DFT results

formula; symmetry; case; functional; remark; isotropic ²⁷Al HFCC [MHz]; axial hyperfine coupling constant b of ²⁷Al with A∥ = a + 2b [MHz]
theta-Al2O3; C2/m; substitutional F on the O site, charge 0, spin 1/2, on the O site with 3 Al at a mean 1.79 Å, about Cs symmetry, nucleus: Al with 1 F at 1.81 Å and 5 O at 1.82 to 2.00 Å, 3.51 Å from the atom with the most spin; r2SCAN on HSE06 geometries; "this charge is never the stable one; the isotropic part lacks core polarization"; 42.9; 2.33
wurtzite AlN; P63mc; As on N's site, charge +2, spin 1, about Cs symmetry, nucleus: Al with 3 N at 1.84 to 1.86 Å and 1 As at 2.31 Å, 2.31 Å from the atom with the most spin; DFT-HSE06; the isotropic part lacks core polarization; -10.7; 1.29